DFT results

According to DFT-r2SCAN, MoZn₅Al₈ (space group I4̄m2, tetragonal) has an interband ε_2 averaged over 800–2500 nm of 49.
According to DFT-r2SCAN, Y₃IrAu₂In₃ (space group P6̄2m, hexagonal) has an interband ε_2 averaged over 800–2500 nm of 26.
According to DFT-r2SCAN, Zr₃Ni₈Pt (space group R3m, rhombohedral) has an interband ε_2 averaged over 800–2500 nm of 62.
According to DFT-r2SCAN, La₃Pd₂Ga₉ (space group Immm, orthorhombic) has an interband ε_2 averaged over 800–2500 nm of 42.
At the DFT-r2SCAN level, HfZr₂NiRu₂Al₃ (space group Amm2, orthorhombic) shows an interband ε_2 averaged over 800–2500 nm of 40.
At the r2SCAN+rVV10 level, La₄SI₅ (space group C2/m, monoclinic) shows an interband ε_2 averaged over 800–2500 nm of 13.
According to DFT-r2SCAN, Hf₂Pt₉Ga (space group P4/mmm, tetragonal) has an interband ε_2 averaged over 800–2500 nm of 23.
At the DFT-r2SCAN level, V₃MoGa₂C₂ (space group P3m1, trigonal) shows an interband ε_2 averaged over 800–2500 nm of 29.
According to DFT-r2SCAN, Pd₅Cu₃ (space group Cmmm, orthorhombic) has an interband ε_2 averaged over 800–2500 nm of 33.
According to DFT-r2SCAN, NbCuZn (space group I4mm) has an interband ε_2 averaged over 800–2500 nm of 37.
According to DFT-r2SCAN, CrNi2B4 (space group Immm) has an interband ε_2 averaged over 800–2500 nm of 35.
According to r2SCAN+rVV10, Sn₃AsSe₂ (space group C2/c, monoclinic) has an interband ε_2 averaged over 800–2500 nm of 18.
According to DFT-r2SCAN, SrMgGaGe₂ (space group I4̄m2, tetragonal) has an interband ε_2 averaged over 800–2500 nm of 16.
According to DFT-r2SCAN, BaMgIrIn2 (space group P4/mmm) has an interband ε_2 averaged over 800–2500 nm of 9.2.
According to DFT-r2SCAN, Sc₃Ru₃SiP₂ (space group P6̄2m, hexagonal) has an interband ε_2 averaged over 800–2500 nm of 8.5.
According to r2SCAN+rVV10, PdPtAuTe₄ (space group Imma, orthorhombic) has an interband ε_2 averaged over 800–2500 nm of 31.
At the DFT-r2SCAN level, Sc₂HfAl₉ (space group P4/mmm, tetragonal) shows an interband ε_2 averaged over 800–2500 nm of 24.
At the DFT-r2SCAN level, Ba2Ni3Si5 (space group Ibam) shows an interband ε_2 averaged over 800–2500 nm of 19.
According to DFT-r2SCAN, Ba₂IrPtGe (space group P4/nmm, tetragonal) has an interband ε_2 averaged over 800–2500 nm of 16.
According to DFT-r2SCAN, YHfB₄ (space group P6/mmm, hexagonal) has an interband ε_2 averaged over 800–2500 nm of 5.2.
At the DFT-r2SCAN level, Y2ScAlO (space group P4/mmm) shows an interband ε_2 averaged over 800–2500 nm of 15.
According to DFT-r2SCAN, TiPt₇Si₂ (space group I4/mmm, tetragonal) has an interband ε_2 averaged over 800–2500 nm of 29.
According to DFT-r2SCAN, W₂NiRh (space group Pmm2, orthorhombic) has an interband ε_2 averaged over 800–2500 nm of 47.
At the DFT-r2SCAN level, TiRhPdAl (space group I4̄m2, tetragonal) shows an interband ε_2 averaged over 800–2500 nm of 30.
According to DFT-r2SCAN, Hf2Pt9Sb (space group P4/mmm) has an interband ε_2 averaged over 800–2500 nm of 23.
According to r2SCAN+rVV10, Ba₂CuAu₃Sb₄ (space group P4̄m2, tetragonal) has an interband ε_2 averaged over 800–2500 nm of 17.
According to DFT-r2SCAN, La₃Al₂Si₂ (space group C2/m, monoclinic) has an interband ε_2 averaged over 800–2500 nm of 31.
According to DFT-r2SCAN, Y₅AlSe₄ (space group I4/m, tetragonal) has an interband ε_2 averaged over 800–2500 nm of 13.
At the DFT-r2SCAN level, SnTaSe2 (space group C2) shows an interband ε_2 averaged over 800–2500 nm of 29.
At the DFT-r2SCAN level, Ru₅Ga₄Ge (space group P4/mmm, tetragonal) shows an interband ε_2 averaged over 800–2500 nm of 7.8.
According to DFT-r2SCAN, Nb3SiS6 (space group P6322) has an interband ε_2 averaged over 800–2500 nm of 3.3.
According to DFT-r2SCAN, Sr2ZnSn2 (space group C2/m) has an interband ε_2 averaged over 800–2500 nm of 14.